We ran HSE06 + one-dimensional multiphonon theory on P on O's site in InGaZnO4 in P2/m (with its cations ordered, on the O site with 2 Ga + 2 Zn neighbours at a mean 2.03 Å, net spin 1 μB at charge 0 and 0 μB at charge -1, in a metastable form at charge -1) (remark: one charge is never the lowest (negative U); other routes probably dominate; such values missed their lab check badly, and real capture can be far faster) and found that its hole capture cross-section σp at 300 K via direct multiphonon emission, defect charge q = -1 before capture is 7.1e-22 cm², its hole capture cross-section σp at 150 K via direct multiphonon emission, defect charge q = -1 before capture is 6.2e-23 cm², its hole capture cross-section σp at 450 K via direct multiphonon emission, defect charge q = -1 before capture is 7.7e-21 cm², its nonradiative hole capture coefficient at 300 K, direct multiphonon emission, for a centre initially in charge state -1 is 5.7e-15 cm³/s and its activation energy of the hole capture cross section near 300 K for charge state -1 is 0.13 eV.
When neodymium-doped HfO2 in the polar Pca2_1 phase, Nd on 6.25% of cation sites with compensating V_O on 1.56% of O sites (film orientation (001), -2% biaxial strain, Hf30Nd2O63 simulation cell, one quasi-random structure) is calculated with r2SCAN+rVV10, the ρ is 10.528 g/cm3 and the effective infrared-active mode frequency is 314 cm^-1.
When tetragonal (P42/nmc) ZrO2 doped with 6.25 at.% Ti (cation basis) (0% biaxial strain relative to the polar phase's (111) plane, lowest-energy orientation for this phase, one Zr30Ti2O64 SQS cell) is calculated with DFT-LDA (remark: not checked against measurements), the shortest axis of the pseudocubic unit cell is 5.025 angstrom, the pseudocubic lattice parameter bpc, with apc ≤ bpc ≤ cpc is 5.037 angstrom and the longest cell edge in the pseudocubic setting is 5.117 angstrom.
We ran scalar-relativistic PBE0 on a single gas-phase pair of neutral S and Os atoms (lowest electronic state found, relative to the separated-atom limit) (remark: not checked against measurements) and found that its interaction energy ΔE_int at 0.7 Å is 545.8 eV, its interaction energy ΔE_int at 0.8 Å is 331.2 eV and its interaction energy ΔE_int at 0.9 Å is 202.0 eV.